Calculated properties

| Crystal | Space group | measured | Functional | Remark | ΔH_f [eV/atom] |
|---|---|---|---|---|---|
| Pb₂HfNbO₆ | I4/m | - | SevenNet-l3i5 (machine-learned potential) | - | -2.22 |
| Ni₆PbSb | P4/mmm | - | r2SCAN | doubtful: it includes the strain energy of another functional's geometry | 0.03 |
| CuBiOCl₂ | Cmcm | - | MS2 | doubtful: it includes the strain energy of another functional's geometry | -0.72 |
| NbCl₅ | I4/m | NbCl5 (C2/m): formation enthalpy -796 kJ/mol (298 K) | PBE | doubtful: it includes the strain energy of another functional's geometry | -1.23 |